DFT results

| formula | symmetry | system | theory | remark | formation energy [eV] |
|---|---|---|---|---|---|
| Sb3Se4 | R-3m | neutral Sb vacancy (site 1 of 2), 49-atom cell, Se-rich | rVV10 | - | -1.23 |
| Ga$_{8}$N$_{7}$P | Cm | neutral $\mathrm{V_{Ga}}$ center (site 2 of 6), 32-atom supercell, referenced to the pure elements | MACE-MPA-0 (machine-learned potential) | - | 2.94 |
| AuIn$_{2}$Ni$_{3}$ | P$\bar{6}$m2 | neutral $\mathrm{Au_{In}}$ center (9-fold site), 36-atom supercell, referenced to the pure elements | r²SCAN | - | 1.27 |
| Li2InGaSe4 | I-4 | neutral In vacancy, 40-atom cell, from the pure elements | HSE06 | doubtful: it includes the strain energy of another functional's geometry | 5.35 |
| Pd$_{2}$SrZn | C2/m | neutral $\mathrm{V_{Zn}}$ center (site 2 of 2), 36-atom supercell, referenced to the pure elements | vdW-DF2 | doubtful: it includes the strain energy of another functional's geometry | 0.50 |
| As$_{2}$Cu$_{3}$K$_{2}$Rb | R$\bar{3}$m | neutral $\mathrm{V_{Rb}}$ center, 32-atom supercell, referenced to the pure elements | GGA-PBEsol | - | 1.69 |
| Al$_{2}$CuNiRu$_{2}$ | P4mm | neutral $\mathrm{Ni_{Al}}$ center (8-fold site), 24-atom supercell, referenced to the pure elements | rVV10 | doubtful: it includes the strain energy of another functional's geometry | 1.41 |
| ordered Ga$_{0.5}$Al$_{0.5}$As$_{0.25}$Sb$_{0.75}$ | P1 | neutral $\mathrm{V_{Al}}$ center (next to 2 As and 2 Sb), 32-atom supercell, referenced to the pure elements | LDA | doubtful: it includes the strain energy of another functional's geometry | 2.97 |